Computed values

## reaction Rh(Cp)* → Rh(cyclo[CCHCHCHCH])* + H* on Rh(211)
r2SCAN+rVV10//rev-vdW-DF2 results
remark: this method puts whole depositions too far uphill; the slab's lower magnetic state isn't used
reaction energy (each species adsorbed separately): 0.11 eV